Computed values

Q: What does an independent-particle absorption spectrum (r²SCAN+rVV10, shifted to HSE06's gap) give for monoclinic KAuS$_{2}$ (C2/m)?
A: The birefringence at a wavelength of 589 nm is 1.444, the RI at 589 nm is 2.69 and the computed absorption onset relative to the band gap is 1.11 eV.

Q: What does r2SCAN meta-GGA give for RbScS2 (R-3m)?
A: The theoretical density is 3.32 g/cm^3, the E$_{compound}$ − E$_{competing}$ phases is -44 meV/atom and the atomization energy per atom is 4.67 eV/atom.